1. Hf₆C₅ (C2/m, #12), (010)-oriented surface, outermost layer half a layer of Hf₂C, subsurface Hf₂C₂: r²SCAN azimuthally averaged tensile surface stress 0.3 N/m
2. LaYPd₂As₂ (P3̄m1, #164), (101̄2)-oriented surface, outermost layer As, subsurface Pd: r²SCAN azimuthally averaged tensile surface stress 1.3 N/m
3. MgNb2O4 (Pbcm), (110) surface, ending in Nb2O over 3 O: r²SCAN Δz of surface O (positive away from the slab center) -0.18 angstrom, Δz of surface Nb (positive away from the slab center) 0.05 angstrom
4. CaZn(CO3)2 (R-3), (0001) surface, ending in half a plane of Zn over CO3, from the bulk band edges: HSE06 CBM depth below vacuum 1.4 eV
5. LiNbAs₂O₇ (P1, #1), self-trapped hole polaron: r²SCAN polaron binding energy 0.87 eV, energy level above the valence band maximum 2.04 eV, lattice deformation energy 1.17 eV, hopping energy barrier E_hop 0.40 eV
6. Ag₄Bi₂O₅ (Pnna, #52), (100)-oriented surface, outermost layer O, subsurface Ag: r²SCAN Δz of surface O (positive away from the slab center) -0.01 angstrom
7. Ba₂SrTeO₆ (R3̄, #148), F at the O position (F_O): r2SCAN with HSE06 band edges PL FWHM (300 K, hole capture, initial charge -1) 0.75 eV
8. MgAl2SiN4 (I-42m), Be on Al's site, in the growth that favours it most: r2SCAN with HSE06 band edges (remark: further charges may be stable) defect formation energy at the valence band maximum (q = 0) 2.60 eV, defect formation energy at the valence band maximum (q = -1) 3.82 eV